First-principles data

In3AlGaSbAs4 [Cm] / PBEsol / ΔH_mix relative to In3Ga2SbAs4 (Cm) and In3Al2SbAs4 (Cm) -2.624 meV per atom